Computed values

[DFT (PBEsol)] GaNiY2 [P4/mmm]: incompressibility = 81 GPa
[DFT (r2SCAN)] Li7TaO6 [R3], -1.5% biaxial strain in the (11-20) plane: cell parameter along the c axis = 14.36 Å, mass per unit volume = 4.298 g/cm³, mean nearest-neighbour distance = 1.900 Å, shortest O nearest-neighbour distance = 1.836 Å, d_max from O to its first coordination shell = 2.089 Å, strain along the (11-20) plane normal = 1.246 %
[DFT (r2SCAN)] BaCuFeO5Y [P4mm], +2% uniaxial strain along [001], other dimensions held (remark: not the ground state): total magnetic moment per atom = 0.54 μB per atom
[vdW-DF-cx] CGe2Si [P3m1]: density of states within about 0.2 eV of the Fermi energy = 0.203 states/eV per atom
[hybrid DFT (HSE06)] C4Mo3Nb5 [Cm]: density of states within about 0.4 eV of the Fermi energy = 0.319 states/eV per atom, energy of mixing ΔE_mix (reference states: CMo2 and CNb2, both in space group P-3m1) = -25.20 meV per atom
[DFT (LDA)] HfO8Sn2Zr [Immm]: average high-frequency dielectric constant = 4.534, long-wavelength refractive index n_∞ averaged over polarisation directions = 2.129
[PET-OMAD-S (machine-learned potential)] Pb3HgSe2Te2 [R-3m]: cell volume per atom = 29.2 A^3/atom
[LMBJ] Cd2ZnSe2Te [I-4m2]: m_h* (harmonic average over directions) = 0.379 m0
[DFT (PBEsol)] ScRh3B2 [P6/mmm]: cell volume per atom = 12.4 A^3/atom
[DFT (LDA)] Y4NS3 [Cmmm]: calculated band gap = 0.00 eV
[WC] zinc-blende InN, +2% uniaxial strain along [110]: E(ε) − E(0) = 2.498 meV per atom, stress along the uniaxial loading direction (positive for tension) = 2.494 GPa
[hybrid DFT (HSE06)] CsLuO2 [P63/mmc]: lowest ω_opt(Γ) (< 0 if imaginary) = 33.55 cm^-1